DFT results

PBEsol gives the band of the Si-O stretch of OH bonded to Si (mixed with the motion of the slab's own bonds; 2 modes per cell) at the reacting site before the step O-SiH2I* + H2O → O-SiH2(OH)* + HI (earlier: SiH2I2 binds at O-H and loses I as HI) on α-cristobalite SiO2(101) with 4.9 single silanols per nm² (1.6 nm² cell) (remark: not checked against measurements) an infrared intensity I<sub>⊥</sub> (per cell, field perpendicular to the surface plane) of 63 km/mol.